At the transition-state theory on r2SCAN+rVV10 level, the etch step (*O)2SiF2 + HF(g) + HF(g) → (*O)SiF3 + *OH + HF(g) (HF breaking the Si-O back bond, with a second HF as the proton's relay; once the site has reacted with 2 HF) on bare α-quartz SiO2(0001), dangling bonds closed as Si–O–Si bridges (1.44 nm² cell) (remark: this method missed its lab check on barriers) shows a log10 of the rate constant in s⁻¹ for reaction from the adsorbed state at 25 °C of 0.0, a log10 of the rate constant in s⁻¹ for reaction from the adsorbed state at 250 °C of 4.8 and a log10 of the rate constant in s⁻¹ for reaction from the adsorbed state at 600 °C of 7.3.